First-principles data

CMgSc2 in R-3m, #166 by r²SCAN → formation energy -0.49 eV per atom
Fe2Ga2S5 in P-3m1, #164 by r²SCAN (remark: not the ground state; doubtful: it includes the strain energy of another functional's geometry) → formation energy -0.62 eV per atom
BiCa2O6Sc in R3, #146 by r²SCAN → formation energy -2.67 eV per atom
Al3AsInP3 in Amm2, #38 by GGA-PBEsol → formation energy -0.43 eV per atom
LuCuSn in P63mc by r²SCAN → formation energy -0.61 eV per atom
SeTeZn2 in P3m1, #156 by GGA-PBEsol → formation energy -0.49 eV per atom
ScGaO3 in R32 by GGA-PBEsol → formation energy -2.72 eV per atom
CoFeO3 in R3c, #161 by GGA-PBEsol → formation energy -1.18 eV per atom
CuGaMo2 in Pmmm, #47 by LDA (remark: doubtful: it includes the strain energy of another functional's geometry) → formation energy 0.09 eV per atom
BaNiZnAs2 in I-4m2 by LDA (remark: doubtful: it includes the strain energy of another functional's geometry) → formation energy -0.59 eV per atom
FeMnNi4Pt3 in Imm2, #44 by HSE (remark: doubtful) → formation energy -0.41 eV per atom
Pb2Sn2Te5Zn in P3m1, #156 by GGA-PBEsol → formation energy -0.31 eV per atom
B2Ni2Ta in I4/mmm, #139 by rMS-RPBEl → formation energy -0.53 eV per atom
Ca4SSe3 in P4/mmm, #123 by LDA → formation energy -2.15 eV per atom
CTaTi in P31m, #157 by SevenNet-0 (machine-learned potential) → formation energy -0.70 eV per atom
Ca4Cd2SbAsBi2 in Cm by r²SCAN → formation energy -0.92 eV per atom
LiTaRuGe in F-43m by SCAN → formation energy -0.53 eV per atom
Ag3Pt in Pm-3m, #221 by HSE (remark: doubtful: it includes the strain energy of another functional's geometry) → formation energy -0.02 eV per atom
AlGaIn3Sb5 in Cm, #8 by HSE → formation energy -0.24 eV per atom
Zr3CuGa5 in P-62m by LAK (remark: doubtful: it includes the strain energy of another functional's geometry) → formation energy -0.50 eV per atom
Au2CdNb in P4/mmm, #123 by vdW-DF-C09 → formation energy -0.18 eV per atom
BiHgP in R3m, #160 by RPA@r2SCAN (remark: doubtful: it includes the strain energy of another functional's geometry) → formation energy 0.18 eV per atom
Al5CuW2 in P4/mmm, #123 by PET-OMAD-S (machine-learned potential) → formation energy -0.13 eV per atom
AuCsO2 in C2/m, #12 by r²SCAN (remark: doubtful: two programs disagree under PBEsol) → formation energy -0.81 eV per atom
ZnInGaS3Te in P1 by PET-OMAD-S+D3(BJ) (machine-learned potential) → formation energy -0.63 eV per atom
Cd3HgSTe3 in R3m, #160 by r2SCAN+D4+SOC (remark: doubtful: it includes the strain energy of another functional's geometry) → formation energy -0.49 eV per atom
PtSiV in P63/mmc, #194 by HSE → formation energy -0.89 eV per atom
ScSi2Y in Amm2, #38 by SevenNet-0 (machine-learned potential) → formation energy -0.84 eV per atom
Ge2Sn3 in Imma, #74 by GGA-PBEsol → formation energy 0.05 eV per atom
SrMg3O4 in Pm-3m by MACE-MPA-0 (machine-learned potential) → formation energy -2.50 eV per atom
NbZrTa2N4 in Pmm2 by optB88-vdW → formation energy -1.64 eV per atom
ZrCrAu8 in P4/m by GGA-PBEsol → formation energy -0.21 eV per atom